{"formula": "AlHI2 adsorbed on Al/Ni-terminated NiAl(110)", "xc": "rev-vdW-DF2", "remark": "this method missed its lab check", "adsorption energy (negative if bound) [eV]": -2.18, "formation energy (against Al(s), HI(g) and H2(g)) [eV]": -3.61}
{"formula": "SiHMe3 adsorbed on α-cristobalite SiO2(101) with 2.4 OSiMe3 and 2.4 OH per nm²", "case": "adsorbed as the whole molecule, 0.61 per square nanometre", "xc": "ωB97M-V//r²SCAN+rVV10", "remark": "not checked against measurements; distant slab atoms move, so it may depend on the cell's size; one of several forms of this termination", "adsorption energy (negative if bound) [eV]": -0.45}
{"formula": "MoCl₅ on Si-terminated tetragonal MoSi₂(112) in the presence of preadsorbed hydrogen (7.3 × 10¹⁴ atoms/cm²)", "case": "periodic surface cell of 1.24 square nanometres", "xc": "r²SCAN+rVV10//rev-vdW-DF2", "remark": "the same calculation in rev-vdW-DF2 missed its lab check on clean surfaces; the layer rearranges into a higher form than its reference, and a lower one may exist; it may split as it lands", "adsorption energy (negative if bound) [eV]": -2.97}
{"formula": "HCl adsorbed on monolayer WS₂ (freestanding)", "case": "adsorbed as the whole molecule, 0.72 per square nanometre", "xc": "HSE06-D3//r²SCAN+rVV10", "remark": "not checked against measurements", "adsorption energy (negative if bound) [eV]": -0.24}
{"formula": "N(CH₃)₃(ads) on RhAl(110) with Al/Rh termination", "xc": "rev-vdW-DF2", "remark": "this method missed its lab check", "adsorption energy (negative if bound) [eV]": -1.03, "formation energy (against CH4(g), NH3(g) and H2(g)) [eV]": 1.60}
{"formula": "Co(CO)₃(NO) adsorbed on the clean, buckled-dimer Si(100)-p(2×2) surface", "case": "adsorbed as the whole molecule, 0.85 per square nanometre", "xc": "rev-vdW-DF2//r²SCAN+rVV10", "remark": "the same calculation in r2SCAN+rVV10 missed its lab check", "adsorption energy (negative if bound) [eV]": -2.19}
{"formula": "CH₄ adsorbate on NiSi₂(111), Si-terminated", "xc": "r²SCAN+rVV10//rev-vdW-DF2", "remark": "the same calculation in rev-vdW-DF2 missed its lab check", "adsorption energy (negative if bound) [eV]": -0.12}
{"formula": "hexafluorobutadiene adsorbed on hydroxylated monoclinic HfO2(-111), with 2.3 terminal OH and 2.3 bridging OH per nm²", "case": "adsorbed as the whole molecule, 0.76 per square nanometre", "xc": "rev-vdW-DF2//r²SCAN+rVV10", "remark": "not checked against measurements; a bond of the surface opens", "adsorption energy (negative if bound) [eV]": -0.75}
{"formula": "GeCl₄ on hydroxylated monoclinic ZrO₂(1̄11) with 4.5 bridging OH per nm²", "case": "adsorbed as the whole molecule, 0.75 per square nanometre", "xc": "HSE06-D3//r²SCAN+rVV10", "remark": "not checked against measurements; a bond of the surface opens", "adsorption energy (negative if bound) [eV]": -2.32}
{"formula": "Ir(MeCp)(cod) adsorbed on Ir(211) precovered with 7.7 O per nm²", "case": "1.82 nm² cell, cod: 1,5-cyclooctadiene", "xc": "rev-vdW-DF2", "remark": "this method missed its lab check on clean surfaces; an adsorbed state may be short-lived", "adsorption energy (negative if bound) [eV]": -2.34}
{"formula": "W(CO)₆-adsorbed hydroxylated anatase TiO₂ (001) surface, 4.7 terminal OH groups/nm²", "case": "adsorbed as the whole molecule, 0.78 per square nanometre", "xc": "ωB97M-V//r²SCAN+rVV10", "remark": "not checked against measurements; the real surface's reconstruction is left out", "adsorption energy (negative if bound) [eV]": -0.62}
{"formula": "W(NtBu)2(NMe2)2 adsorbed on Si0.5Ge0.5(100)-(2×1), with one H on each dimer atom", "case": "adsorbed as the whole molecule, 0.41 per square nanometre", "xc": "HSE06-D3//r²SCAN+rVV10", "remark": "not checked against measurements; one random arrangement of the alloy", "adsorption energy (negative if bound) [eV]": -0.91}
{"formula": "Cl(ads) on Mo(110) predosed with Cl to 8.0 atoms per nm²", "case": "periodic surface cell of 1.12 square nanometres", "xc": "RPBE//rev-vdW-DF2", "remark": "the same calculation in rev-vdW-DF2 missed its lab check on clean surfaces; the layer rearranges into a higher form than its reference, and a lower one may exist", "adsorption energy (negative if bound) [eV]": -2.53, "change in adsorption energy from the clean surface (positive if weaker) [eV]": 1.30}
{"formula": "HCl adsorbate on a clean amorphous Al₂O₃ substrate", "case": "adsorbed as the whole molecule, 0.90 per square nanometre", "xc": "r²SCAN+rVV10", "remark": "not checked against measurements; one small patch, and a learned potential made the glass; at best metastable, as a reacted form is lower in r2SCAN+rVV10", "adsorption energy (negative if bound) [eV]": -0.60}
{"formula": "Sn(NMe2)4 adsorbed on bare InP(110)", "case": "adsorbed as the whole molecule, 0.68 per square nanometre", "xc": "RPBE-D3//r²SCAN+rVV10", "remark": "the same calculation in r2SCAN+rVV10 missed its lab check; partly dissociated, with a bond stretched by over 18%; at best metastable, as a reacted form is lower in r2SCAN+rVV10", "adsorption energy (negative if bound) [eV]": -1.72}
{"formula": "(3-aminopropyl)triethoxysilane adsorbed on bare α-MoO3(010)", "case": "adsorbed as the whole molecule, 0.77 per square nanometre", "xc": "ωB97M-V//r²SCAN+rVV10", "remark": "not checked against measurements", "adsorption energy (negative if bound) [eV]": -0.73}
{"formula": "β-phase Si₃N₄(0001) with 6.0 NH₂ and 6.0 NH per square nanometre and AsH₃ adsorbed on it", "case": "adsorbed as the whole molecule, 0.67 per square nanometre", "xc": "ωB97M-V//r²SCAN+rVV10", "remark": "not checked against measurements", "adsorption energy (negative if bound) [eV]": -0.27}
{"formula": "single O atom on clean rutile-phase GeO₂(110)", "case": "coverage of 0.93 nm⁻²", "xc": "r²SCAN+rVV10", "remark": "not checked against measurements; depends on the slab's thickness", "adsorption energy (negative if bound) [eV]": -1.72, "adsorption energy (against half a free O2 molecule) [eV]": 1.11}
{"formula": "AlMe2Cl adsorbed on bare monoclinic WO3(001)", "case": "coverage 0.92 per nm², intact", "xc": "HSE06-D3//r²SCAN+rVV10", "remark": "not checked against measurements; counts from the monomer, though the vapour can be largely dimers; at best metastable, as a reacted form is lower in r2SCAN+rVV10", "adsorption energy (negative if bound) [eV]": -1.58}
{"formula": "Al(CH3)3 adsorbed on Al-terminated θ-CuAl2(001) precovered with 2.2 hfac per nm²", "case": "1.83 nm² cell, hfac: hexafluoroacetylacetonate", "xc": "rev-vdW-DF2", "remark": "this method missed its lab check on clean surfaces; the layer rearranges into a lower form than its reference; the search may have missed a lower arrangement of the layer", "adsorption energy (negative if bound) [eV]": -0.60}
{"formula": "atomic H adsorbed on Ru(0001), with a quarter layer of O in hcp hollows (2×2)", "case": "coverage 0.99 per nm²", "xc": "RPA@PBEsol//r²SCAN+rVV10", "remark": "not checked against measurements", "adsorption energy (negative if bound) [eV]": -2.62}
{"formula": "HCOOH adsorbed on the Rh(111) surface precovered with 6.0 × 10^14 CO/cm²", "case": "periodic surface cell of 1.01 square nanometres", "xc": "RPBE//rev-vdW-DF2", "remark": "the same calculation in rev-vdW-DF2 missed its lab check on clean surfaces", "adsorption energy (negative if bound) [eV]": -0.21}
{"formula": "B2H6 adsorbed on hydroxylated rutile SnO2(110), with 4.7 terminal OH and 4.7 bridging OH per nm²", "case": "coverage 0.78 per nm², intact", "xc": "rev-vdW-DF2//r²SCAN+rVV10", "remark": "not checked against measurements; depends on the slab's thickness", "adsorption energy (negative if bound) [eV]": -0.27}
{"formula": "SiH2(NEt2)2 adsorbed on bare Ge(100), with buckled dimers (p(2×2))", "case": "adsorbed as the whole molecule, 0.39 per square nanometre", "xc": "ωB97M-V//r²SCAN+rVV10", "remark": "the same calculation in r2SCAN+rVV10 missed its lab check", "adsorption energy (negative if bound) [eV]": -1.75}
{"formula": "Co(CO)₃(NO) on the bare tungsten (110) surface", "case": "adsorbed as the whole molecule, 0.88 per square nanometre", "xc": "r²SCAN+rVV10", "remark": "this method missed its lab check", "adsorption energy (negative if bound) [eV]": -6.14}
{"formula": "Zr(NEtMe)4 adsorbed on fluorinated β-Ga2O3(010), with 2.9 terminal F and 8.7 bridging F per nm²", "case": "adsorbed as the whole molecule, 0.49 per square nanometre", "xc": "HSE06-D3//r²SCAN+rVV10", "remark": "not checked against measurements; the surface is metastable, as it has a lower form; a bond of the surface opens", "adsorption energy (negative if bound) [eV]": -3.43}
{"formula": "Ga(acac)3 adsorbed on the clean Cu(111) surface", "case": "adsorbed as the whole molecule, 0.67 per square nanometre", "xc": "r²SCAN+rVV10", "remark": "this method missed its lab check", "adsorption energy (negative if bound) [eV]": -1.25}
{"formula": "adsorption system of NH₃ on hydroxylated Y₂O₃(111) (bixbyite), 3.1 bridging OH nm^-2", "case": "adsorbed as the whole molecule, 0.52 per square nanometre", "xc": "RPA+rSE@PBEsol//r²SCAN+rVV10", "remark": "not checked against measurements; a bond of the surface opens", "adsorption energy (negative if bound) [eV]": -0.81}
{"formula": "iPrOH adsorbed on TiN(111), with a full layer of O in the places of the next N", "case": "adsorbed as the whole molecule, 1.08 per square nanometre", "xc": "vdW-DF2", "remark": "not checked against measurements; an idealized termination; a bond of the surface opens", "adsorption energy (negative if bound) [eV]": -1.16}
{"formula": "H₂O on the bare palladium (111) surface", "case": "adsorbed as the whole molecule, 0.95 per square nanometre", "xc": "r²SCAN+rVV10", "remark": "this method missed its lab check", "adsorption energy (negative if bound) [eV]": -0.52}
{"formula": "N(CH₃)₃ adsorbate on RuAl(100), Al-terminated", "xc": "RPBE//rev-vdW-DF2", "remark": "the same calculation in rev-vdW-DF2 missed its lab check", "adsorption energy (negative if bound) [eV]": -0.17, "formation energy (against CH4(g), NH3(g) and H2(g)) [eV]": 2.99}
{"formula": "AlMe3 adsorbed on hydroxylated MgO(111), with 13.1 bridging OH per nm²", "case": "coverage 1.09 per nm², intact", "xc": "r²SCAN+rVV10", "remark": "not checked against measurements; counts from the monomer, though the vapour can be largely dimers", "adsorption energy (negative if bound) [eV]": -1.69}